First-principles data

r²SCAN run on CdGa4Sb4Se (Cm, no. 8), (30-2)-oriented surface finished: surface energy = 0.48 J/m²
r²SCAN run on Mg2HgZn2Se5 (C2, no. 5), (42-1)-oriented surface finished: surface energy = 0.42 J/m²
r²SCAN+rVV10 run on Tl2BeSnTe4 (I-42m), (321) surface finished: surface energy = 0.38 J/m²
r²SCAN run on Y5Cd4Al (P4/mmm, no. 123), (111)-oriented surface finished: surface energy = 1.17 J/m²
r²SCAN+rVV10 run on scheelite-type ZrGeO4, (001)-oriented surface finished: surface energy = 1.39 J/m²
r²SCAN run on Mo2Si (I4/mcm, no. 140), (332)-oriented surface finished: surface energy = 2.55 J/m²
r²SCAN run on Ti8Rh7Al15 (Imm2), (112) surface finished: surface energy = 2.07 J/m²
r²SCAN run on Bi7Ta3O18 (C2/m), (20-1) surface finished: surface energy = 0.65 J/m²
r²SCAN+U run on Bi2CuFeO6 (R3, no. 146), (0001)-oriented surface (remark: may be polar) finished: surface energy = 0.86 J/m²
r²SCAN run on SrRhP (P213), (110) surface finished: surface energy = 1.12 J/m²
r²SCAN run on Al2Se2S (Imm2), (110) surface finished: surface energy = 0.49 J/m²
r²SCAN run on In8BiAs7 (F-43m, no. 216), (331)-oriented surface finished: surface energy = 0.63 J/m²